Simulation summary

At the r2SCAN + spin-orbit coupling level, BeCdSn2As4 (space group I-42m) shows a spin-orbit split-off energy of 0.32 eV, a magnitude of the valence-band spin splitting of 1 meV, a valence-band spin-splitting coefficient α of 0.32 eV Å, a conduction-band spin splitting of 2 meV and a conduction-band spin-splitting constant α of 0.20 eV Å.